compound & case & functional & remark & initial-state In 1s core-level binding energy shift relative to the In average in the defect-free film [eV] & change in the atom's initial-state In 1s binding energy on introducing the defect [eV] \\
\hline
amorphous InGaZnO4 (cooled at 270 K/ps) & In atom (with a share of the trapped electrons; neighbours O at 2.05, 2.13, 2.26 and 2.32 Å; nearest metal In at 2.76 Å; 2.5 Å from the defect) at interstitial H (charge -1; as a hydroxyl; nearest metals In at 2.5 Å, In at 2.5 Å, In at 2.8 Å, Zn at 2.8 Å and In at 3.0 Å) & r2SCAN meta-GGA & not checked against measurements; a learned potential made the glass; metals trap two of the electrons, and in HSE06 such forms are almost never as stable as charge +1; without the cell's charged background, about 0.2 eV higher per unit of positive charge; with the core hole its sign may differ & 0.08 & -0.06 \\
amorphous mixed oxide of indium, gallium and zinc in the atomic proportions 2:2:1 & In atom (with a share of the trapped electrons; neighbours O at 2.14, 2.19, 2.25 and 2.64 Å; nearest metal Zn at 2.62 Å; 3.21 Å from the defect) at interstitial H (charge -1; as a hydroxyl; nearest metals In at 2.6 Å, In at 2.8 Å, In at 2.9 Å, Ga at 3.0 Å and In at 3.1 Å) & r2SCAN meta-GGA & not checked against measurements; a learned potential made the glass; the structure isn't a minimum in HSE06; metals trap two of the electrons, and in HSE06 such forms are almost never as stable as charge +1; includes a lasting rearrangement of the glass; without the cell's charged background, about 0.2 eV higher per unit of positive charge; with the core hole its sign may differ & 0.25 & 0.22 \\
amorphous mixed oxide of indium, gallium and zinc in the atomic proportions 2:1:1 & In atom (bonded to 6 O; 3.91 Å from the defect) at an O vacancy (charge 0; the missing O was bonded to 1 In, 1 Ga and 1 Zn; nearest metals Zn at 1.5 Å, Ga at 1.7 Å, In at 2.1 Å, Ga at 2.9 Å and Zn at 3.5 Å) & r2SCAN meta-GGA & not checked against measurements; a learned potential made the glass; with the core hole its sign may differ & -0.74 & -0.14 \\
a-InZnO (In:Zn = 5:1) & In atom (bonded to 5 O and 1 H; to 6 O without the defect; 2.01 Å from the defect) at an O vacancy holding two H (charge 0; as two H on metals; the missing O was bonded to 3 In; nearest metals In at 2.0 Å, In at 2.1 Å, In at 2.3 Å, In at 2.8 Å and In at 3.3 Å) & r2SCAN meta-GGA & not checked against measurements; a learned potential made the glass; with the core hole its sign may differ & 0.16 & 0.29 \\
amorphous mixed oxide of indium, gallium and zinc in the atomic proportions 5:1:6 & In atom (bonded to 5 O; 3.98 Å from the defect) (the lower in shift of 2 such) at an O vacancy holding two H (charge 0; as two H on metals; the missing O was bonded to 3 In; nearest metals In at 2.0 Å, In at 2.4 Å, In at 2.5 Å, In at 2.6 Å and In at 3.1 Å) & r2SCAN meta-GGA & not checked against measurements; a learned potential made the glass; includes a lasting rearrangement of the glass; with the core hole its sign may differ & -0.03 & -0.07 \\
amorphous mixed oxide of indium, gallium and zinc in the atomic proportions 10:1:1 & In atom (bonded to 5 O; to 6 O without the defect; 2.29 Å from the defect) at an O vacancy (charge 0; the missing O was bonded to 3 In; nearest metals In at 1.8 Å, In at 2.3 Å, In at 2.3 Å, In at 3.1 Å and In at 3.6 Å) & r2SCAN meta-GGA & not checked against measurements; a learned potential made the glass; it may ionize in a larger cell; with the core hole its sign may differ & 0.58 & 0.30 \\
amorphous mixed oxide of indium, gallium and zinc in the atomic proportions 4:1:1 & In atom (bonded to 5 O; to 6 O without the defect; 2.82 Å from the defect) at an O vacancy (charge +2; the missing O was bonded to 3 In and 1 Ga; nearest metals In at 2.2 Å, In at 2.4 Å, Ga at 2.6 Å, In at 2.8 Å and In at 3.8 Å) & r2SCAN meta-GGA & not checked against measurements; a learned potential made the glass; without the cell's charged background, about 0.2 eV higher per unit of positive charge; with the core hole its sign may differ & 0.23 & -0.10 \\
amorphous mixed oxide of indium, gallium and zinc in the atomic proportions 1:1:2 & In atom (with a share of the trapped electrons; neighbours O at 2.16, 2.17, 2.19, 2.20 and 2.61 Å; nearest metal In at 2.96 Å; 3.96 Å from the defect) at an O vacancy holding one H (charge -1; as H on metal; the missing O was bonded to 1 In, 1 Ga and 2 Zn; nearest metals Zn at 1.9 Å, Zn at 1.9 Å, In at 2.5 Å, Ga at 2.9 Å and In at 3.4 Å) & r2SCAN meta-GGA & not checked against measurements; a learned potential made the glass; it may ionize in a larger cell; metals trap two of the electrons, and in HSE06 such forms are almost never as stable as charge +1; includes a lasting rearrangement of the glass; without the cell's charged background, about 0.2 eV higher per unit of positive charge; with the core hole its sign may differ & 0.51 & 0.03 \\
a-InGaO (In:Ga = 3:1) & In atom (bonded to 5 O; 3.19 Å from the defect) at an O vacancy (charge +2; the missing O was bonded to 2 In and 1 Ga; nearest metals In at 2.4 Å, In at 2.5 Å, Ga at 3.0 Å, In at 3.2 Å and Ga at 3.4 Å) & r2SCAN meta-GGA & not checked against measurements; a learned potential made the glass; without the cell's charged background, about 0.2 eV higher per unit of positive charge; with the core hole its sign may differ & 0.05 & 0.10 \\
amorphous mixed oxide of indium, gallium and zinc in the atomic proportions 1:4:1 & In atom (with a share of the trapped electrons; neighbours O at 2.09, 2.14, 2.24, 2.31 and 2.59 Å; nearest metal In at 2.82 Å; 3.92 Å from the defect) at interstitial H (charge -1; as a hydroxyl; nearest metals Ga at 2.4 Å, Ga at 2.5 Å, In at 2.6 Å, Ga at 2.7 Å and In at 2.9 Å) & r2SCAN meta-GGA & not checked against measurements; a learned potential made the glass; metals trap two of the electrons, and in HSE06 such forms are almost never as stable as charge +1; includes a lasting rearrangement of the glass; without the cell's charged background, about 0.2 eV higher per unit of positive charge; with the core hole its sign may differ & 0.03 & 0.09 \\
a-In₂O₃ & In atom (bonded to 5 O; 3.79 Å from the defect) at interstitial H (charge -1; as H on metal; nearest metals In at 1.9 Å, In at 1.9 Å, In at 2.6 Å, In at 2.6 Å and In at 3.8 Å) & r2SCAN meta-GGA & not checked against measurements; a learned potential made the glass; usually not the lowest form at this charge; without the cell's charged background, about 0.2 eV higher per unit of positive charge; with the core hole its sign may differ & 0.14 & -0.24 \\
amorphous mixed oxide of indium, gallium and zinc in the atomic proportions 1:3:2 & In atom (neighbours O at 2.08, 2.12, 2.13, 2.16 and 2.28 Å; nearest metal Ga at 3.09 Å; 2.58 Å from the defect) at interstitial H (charge +1; as a hydroxyl; nearest metals Ga at 2.4 Å, Zn at 2.6 Å, In at 2.6 Å, Ga at 2.7 Å and Zn at 2.9 Å) & r2SCAN meta-GGA & not checked against measurements; a learned potential made the glass; without the cell's charged background, about 0.2 eV higher per unit of positive charge; with the core hole its sign may differ & 0.50 & 0.35 \\
amorphous In-Ga-Zn oxide (In:Ga:Zn = 5:1:3) & In atom (bonded to 5 O; 3.33 Å from the defect) at interstitial H (charge +1; as a hydroxyl; nearest metals In at 2.5 Å, In at 2.6 Å, In at 2.7 Å, In at 2.7 Å and In at 3.0 Å) & r2SCAN meta-GGA & not checked against measurements; a learned potential made the glass; without the cell's charged background, about 0.2 eV higher per unit of positive charge; with the core hole its sign may differ & 0.31 & 0.20 \\
a-InGaO (In:Ga = 1:1) & In atom (bonded to 6 O; 3.68 Å from the defect) at an O vacancy (charge 0; the missing O was bonded to 2 In and 1 Ga; nearest metals Ga at 1.7 Å, In at 1.9 Å, In at 2.0 Å, Ga at 3.7 Å and In at 3.7 Å) & r2SCAN meta-GGA & not checked against measurements; a learned potential made the glass; the structure isn't a minimum in HSE06; with the core hole its sign may differ & -0.07 & 0.02 \\
a-InZnO (In:Zn = 1:3) & In atom (bonded to 5 O; 3.72 Å from the defect) at an O vacancy holding two H (charge +2; as one H on metal and a hydroxyl; the missing O was bonded to 1 In and 3 Zn; nearest metals Zn at 1.9 Å, Zn at 1.9 Å, In at 2.4 Å, Zn at 2.5 Å and Zn at 3.0 Å) & r2SCAN meta-GGA & not checked against measurements; a learned potential made the glass; without the cell's charged background, about 0.2 eV higher per unit of positive charge; with the core hole its sign may differ & 0.15 & -0.07 \\
amorphous mixed oxide of indium, gallium and zinc in the atomic proportions 4:2:3 & In atom (bonded to 6 O; 3.61 Å from the defect) at interstitial H (charge +1; as a hydroxyl; nearest metals Zn at 2.4 Å, In at 2.5 Å, Zn at 2.5 Å, In at 2.6 Å and In at 2.6 Å) & r2SCAN meta-GGA & not checked against measurements; a learned potential made the glass; without the cell's charged background, about 0.2 eV higher per unit of positive charge; with the core hole its sign may differ & -0.50 & 0.06 \\
a-InZnO (In:Zn = 1:1) & In atom (with a share of the trapped electrons; neighbours O at 2.10, 2.27 and 2.35 Å; H at 2.28 Å; nearest metal In at 2.92 Å; 1.86 Å from the defect) at an O vacancy holding one H (charge -1; as H on metal; the missing O was bonded to 4 In; nearest metals In at 1.9 Å, In at 2.1 Å, In at 2.3 Å, In at 2.6 Å and Zn at 3.1 Å) & r2SCAN meta-GGA & not checked against measurements; a learned potential made the glass; it may ionize in a larger cell; metals trap two of the electrons, and in HSE06 such forms are almost never as stable as charge +1; without the cell's charged background, about 0.2 eV higher per unit of positive charge; with the core hole its sign may differ & 0.37 & -0.29 \\
a-InGaO (In:Ga = 2:1) & In atom (neighbours O at 2.17, 2.23, 2.23, 2.25 and 2.29 Å; H at 1.86 Å; nearest metal In at 3.19 Å; 1.86 Å from the defect) at an O vacancy holding two H (charge 0; as two H on metals; the missing O was bonded to 4 In; nearest metals In at 2.1 Å, In at 2.2 Å, In at 2.6 Å, In at 2.6 Å and In at 3.5 Å) & r2SCAN meta-GGA & not checked against measurements; a learned potential made the glass; with the core hole its sign may differ & 0.40 & 0.33 \\
amorphous mixed oxide of indium, gallium and zinc in the atomic proportions 3:1:1 & In atom (bonded to 6 O; 3.99 Å from the defect) at an O vacancy holding one H (charge +1; as H on metal; the missing O was bonded to 3 In; nearest metals In at 2.1 Å, In at 2.1 Å, In at 2.1 Å, Ga at 3.5 Å and In at 3.8 Å) & r2SCAN meta-GGA & not checked against measurements; a learned potential made the glass; without the cell's charged background, about 0.2 eV higher per unit of positive charge; with the core hole its sign may differ & 0.30 & 0.22 \\
amorphous mixed oxide of indium, gallium and zinc in the atomic proportions 2:1:2 & In atom (bonded to 4 O; to 5 O without the defect; 2.22 Å from the defect) at an O vacancy (charge 0; the missing O was bonded to 1 In, 1 Ga and 1 Zn; nearest metals Ga at 1.5 Å, Zn at 1.6 Å, In at 2.2 Å, Zn at 3.3 Å and Zn at 3.4 Å) & r2SCAN meta-GGA & not checked against measurements; a learned potential made the glass; with the core hole its sign may differ & 0.29 & 0.48 \\
amorphous mixed oxide of indium, gallium and zinc in the atomic proportions 3:1:2 & In atom (bonded to 6 O; 3.74 Å from the defect) at an O vacancy holding two H (charge +2; as one H on metal and a hydroxyl; the missing O was bonded to 2 In, 1 Ga and 1 Zn; nearest metals In at 2.0 Å, In at 2.2 Å, Ga at 2.2 Å, Zn at 2.9 Å and Ga at 3.4 Å) & r2SCAN meta-GGA & not checked against measurements; a learned potential made the glass; without the cell's charged background, about 0.2 eV higher per unit of positive charge; with the core hole its sign may differ & 0.16 & 0.16 \\
amorphous mixed oxide of indium, gallium and zinc in the atomic proportions 2:3:1 & In atom (bonded to 5 O; 2.84 Å from the defect) at an O vacancy (charge +2; the missing O was bonded to 1 In, 1 Ga and 1 Zn; nearest metals In at 2.8 Å, Zn at 2.9 Å, Ga at 3.1 Å, In at 3.3 Å and Ga at 3.5 Å) & r2SCAN meta-GGA & not checked against measurements; a learned potential made the glass; includes a lasting rearrangement of the glass; without the cell's charged background, about 0.2 eV higher per unit of positive charge; with the core hole its sign may differ & 0.52 & 0.28 \\